Calculated properties

DFT-r2SCAN gives tetragonal Fe3Co4Al in P4/mmm a V/N of 11 Å^3/atom.

r2SCAN with the gap of HSE06, with independent particles gives cubic perovskite RbPaO3 a max. principal RI (λ = 450 nm) of 2.01.

r2SCAN+U+rVV10 gives monoclinic SrMn5Br12 in C2/m a B0 of 20 GPa.

DFT-r2SCAN predicts that the tetragonal SrRh2P2(001) surface in I4/mmm has an E_vac − EF of 1.6 eV.

derived from AMSET without the carriers' screening of phonons (r2SCAN's bands fitted to HSE06's, with spin-orbit coupling), and from the phonons' Boltzmann equation (r2SCAN) gives monoclinic BiBO3 in P2_1/c a figure of merit zT at 600 K and optimal hole doping, with κl scaled from its 300 K value of 0.078.

r2SCAN+rVV10 predicts that rhombohedral ordered Bi2Se1.5S1.5 in R3m has a V/N of 28 Å^3/atom.

r2SCAN+rVV10 gives the (010) surface of Na2HgS2 in P21/c a surface energy σ of 0.4 J/m^2.

r2SCAN+rVV10 gives monoclinic Th3Bi2As in C2/m a B0 of 85 GPa.